{"compound": "amorphous gallium zinc oxide with an atomic Ga:Zn ratio of 5:1", "system": "Ga atom (bonded to 4 O; 3.08 Å from the defect) at an O vacancy with one H 2.4 Å away (charge -1; as H on metal; the missing O was bonded to 3 Ga; the metals nearest to the vacant site are Ga at 1.5 Å, Ga at 1.7 Å, Ga at 2.1 Å, Ga at 3.1 Å and Zn at 3.4 Å)", "method": "DFT (r2SCAN)", "remark": "such values missed their lab check; a learned potential made the glass; metals trap two of the electrons", "nuclear quadrupole coupling constant C_Q of ⁷¹Ga [MHz]": 11.8, "electric-field-gradient (EFG) asymmetry η": 0.52}
{"compound": "amorphous In-Ga-Zn-O (In:Ga:Zn = 3:1:1)", "system": "Ga atom (bonded to 5 O; to 4 O without the defect; 2.40 Å from the defect) at interstitial H (charge -1; as a hydroxyl; nearest metals Ga at 2.4 Å, Ga at 2.4 Å, In at 3.0 Å, In at 3.0 Å and Zn at 3.3 Å)", "method": "LAK on r²SCAN geometries", "remark": "such values missed their lab check; a learned potential made the glass; metals trap two of the electrons, and in HSE06 such forms are almost never as stable as charge +1; includes a lasting rearrangement of the glass", "nuclear quadrupole coupling constant C_Q of ⁷¹Ga [MHz]": 8.0}
{"compound": "amorphous In-Ga oxide (In:Ga = 2:1)", "system": "Ga atom (bonded to 5 O at 1.82 to 2.13 Å), defect-free, quenched sample 8", "method": "r²SCAN with semicore states", "remark": "such values missed their lab check; a learned potential made the glass", "nuclear quadrupole coupling constant C_Q of ⁷¹Ga [MHz]": -24.6}
{"compound": "amorphous indium gallium oxide with an atomic In:Ga ratio of 1:5", "system": "Ga atom (bonded to 4 O at 1.80 to 1.88 Å) (the lower in coupling of 2 such), sample 3, generated by quenching, no defect introduced", "method": "r²SCAN with semicore states", "remark": "such values missed their lab check; a learned potential made the glass", "nuclear quadrupole coupling constant C_Q of ⁷¹Ga [MHz]": -14.8}
{"compound": "amorphous Ga2O3", "system": "Ga atom (bonded to 5 O; 2.83 Å from the defect) at interstitial H (charge -1; as H on metal; nearest metals Ga at 1.6 Å, Ga at 1.8 Å, Ga at 2.8 Å, Ga at 2.8 Å and Ga at 3.0 Å)", "method": "HSE06 on r²SCAN geometries", "remark": "such values missed their lab check; a learned potential made the glass; usually not the lowest form at this charge; includes a lasting rearrangement of the glass", "nuclear quadrupole coupling constant C_Q of ⁷¹Ga [MHz]": -14.3}
{"compound": "amorphous Ga-Zn oxide (Ga:Zn = 1:2)", "system": "Ga atom (bonded to 4 O; 3.05 Å from the defect) at an O vacancy (charge +2; the missing O was bonded to 1 Ga and 3 Zn; nearest metals Zn at 2.5 Å, Zn at 2.7 Å, Zn at 2.8 Å, Zn at 2.9 Å and Ga at 3.0 Å)", "method": "LAK on r²SCAN geometries", "remark": "such values missed their lab check; a learned potential made the glass; includes a lasting rearrangement of the glass", "nuclear quadrupole coupling constant C_Q of ⁷¹Ga [MHz]": 18.0}
{"compound": "a-InGaZnO4 (low density, 5.24 g/cc)", "system": "Ga atom (bonded to 4 O; 3.98 Å from the defect) at an O vacancy with one H 2.5 Å away (charge -1; as H on metal; the missing O was bonded to 2 In and 2 Zn; the metals nearest to the vacant site are In at 1.7 Å, Zn at 1.8 Å, In at 2.1 Å, Zn at 2.3 Å and Ga at 3.4 Å)", "method": "HSE06 on r²SCAN geometries", "remark": "such values missed their lab check; a learned potential made the glass; it may ionize in a larger cell; metals trap two of the electrons, and in HSE06 such forms are almost never as stable as charge +1", "nuclear quadrupole coupling constant C_Q of ⁷¹Ga [MHz]": 5.8}
{"compound": "amorphous In-Ga-Zn-O (In:Ga:Zn = 2:1:3)", "system": "Ga atom (bonded to 4 O; 3.11 Å from the defect) at interstitial H (charge -1; as a hydroxyl; nearest metals Zn at 2.6 Å, Zn at 2.6 Å, In at 2.6 Å, In at 2.8 Å and In at 2.8 Å)", "method": "HSE06 on r²SCAN geometries", "remark": "such values missed their lab check; a learned potential made the glass; it may ionize in a larger cell; metals trap two of the electrons, and in HSE06 such forms are almost never as stable as charge +1; includes a lasting rearrangement of the glass; the sign means little, as η is near 1", "nuclear quadrupole coupling constant C_Q of ⁷¹Ga [MHz]": 13.8}
{"compound": "amorphous Ga-Zn oxide (Ga:Zn = 2:1)", "system": "Ga atom (bonded to 4 O; 2.55 Å from the defect) at interstitial H (charge -1; as H on metal; nearest metals Ga at 1.6 Å, Ga at 2.5 Å, Ga at 2.9 Å, Ga at 3.0 Å and Ga at 3.2 Å)", "method": "DFT (r2SCAN)", "remark": "such values missed their lab check; a learned potential made the glass; usually not the lowest form at this charge", "nuclear quadrupole coupling constant C_Q of ⁷¹Ga [MHz]": -17.6, "electric-field-gradient (EFG) asymmetry η": 0.71}
{"compound": "amorphous Ga-Zn oxide (Ga:Zn = 1:5)", "system": "Ga atom (bonded to 5 O; to 4 O without the defect; 3.82 Å from the defect) at an O vacancy (charge +2; the missing O was bonded to 1 Ga and 3 Zn; nearest metals Ga at 2.0 Å, Zn at 2.1 Å, Zn at 2.6 Å, Zn at 2.7 Å and Ga at 3.2 Å)", "method": "HSE06 on r²SCAN geometries", "remark": "such values missed their lab check; a learned potential made the glass", "nuclear quadrupole coupling constant C_Q of ⁷¹Ga [MHz]": 8.8}
{"compound": "amorphous gallium zinc oxide with an atomic Ga:Zn ratio of 1:1", "system": "Ga atom (bonded to 4 O; 3.15 Å from the defect) at an O vacancy (charge +2; the missing O was bonded to 1 Ga and 2 Zn; nearest metals Ga at 2.3 Å, Zn at 2.4 Å, Zn at 2.9 Å, Ga at 2.9 Å and Ga at 3.1 Å)", "method": "HSE06 on r²SCAN geometries", "remark": "such values missed their lab check; a learned potential made the glass", "nuclear quadrupole coupling constant C_Q of ⁷¹Ga [MHz]": 8.0}
{"compound": "amorphous In-Ga-Zn oxide (In:Ga:Zn = 2:3:1)", "system": "Ga atom (bonded to 4 O at 1.86 to 1.90 Å), defect-free, quenched sample 5", "method": "r²SCAN with semicore states", "remark": "such values missed their lab check; a learned potential made the glass; the sign means little, as η is near 1", "nuclear quadrupole coupling constant C_Q of ⁷¹Ga [MHz]": 14.2}